Simulation summary

Formula & Space group & System & Method & Remark & Surface energy γ [J/m²] \\
\hline
Ni6Zn2N & Fm-3m & (111) surface, 8.3 Å film & HSE06 & doubtful: it includes the strain energy of another functional's geometry & 1.9 \\
molybdenum digermanide (MoGe$_2$) & No. 180 & (0001) slab, 6.7 Å film & r²SCAN & - & 1.6 \\
Ga$_2$VNb$_3$C$_2$ & No. 156 & (11$\bar{2}$0) slab, 7.7 Å film & PBEsol & - & 2.8 \\
Ag$_2$Pt$_3$ & No. 139 & (001) slab, 10.1 Å film & optB88-vdW & doubtful: it includes the strain energy of another functional's geometry & 1.1 \\
Mg2Ir3Zn3 & Amm2 & (010) surface, 11.8 Å film & LDA & doubtful: it includes the strain energy of another functional's geometry & 2.1 \\
ordered Ga$_{0.2}$Al$_{0.8}$P$_{0.2}$As$_{0.8}$ & No. 44 & (100) slab, 4.0 Å film & LDA & doubtful: it includes the strain energy of another functional's geometry & 0.8 \\
IrNaRb$_2$Br$_6$ & No. 164 & (11$\bar{2}$0) slab, 11.0 Å film & r2SCAN+D3(BJ)-ATM+SOC & doubtful: it includes the strain energy of another functional's geometry & 0.2 \\
Heusler GaNi$_2$V & - & (110) slab, 4.0 Å film & PBEsol & - & 2.0 \\
GaAg$_3$Pd$_4$ & No. 139 & (100) slab, 8.3 Å film & r²SCAN & - & 1.2 \\
Sc$_5$Sb$_4$S & No. 139 & (100) slab, 8.1 Å film & HSEsol & doubtful: it includes the strain energy of another functional's geometry & 1.1 \\
MnTa$_4$Si & No. 124 & (101) slab, 5.8 Å film & r²SCAN & - & 2.7 \\
CuAu$_3$ & No. 47 & (110) slab, 6.1 Å film & r²SCAN & - & 1.2 \\